DFT results

crystal & system & theory & remark & result \\
\hline
amorphous mixed oxide of indium, gallium and zinc in the atomic proportions 10:1:1 & nearest metal to an H on metal at an O vacancy holding one H (charge -1; with two electrons trapped on metals) & LAK ΔSCF on r²SCAN geometries & not checked against measurements; a learned potential made the glass; most sites may ionize in a larger cell; some sites aren't minima in HSE06; some sites include a lasting rearrangement of the glass; most sites are probably less stable than at charge +1 & site-to-site variation (1σ) in the In 3d core-level shift across the 17 sites where the atom in question is In 0.25 eV \\
melt-quenched amorphous InGaZnO$_{4}$ (quench rate 270 K/ps) & metal atom (of those within 4 Å) whose 1s level changes most at an O vacancy (charge +2) & r²SCAN ΔSCF & not checked against measurements; a learned potential made the glass; some sites aren't minima in HSE06; some sites include a lasting rearrangement of the glass & site-to-site variation (1σ) in the In 3d core-level shift across the 14 sites where the atom in question is In 0.26 eV \\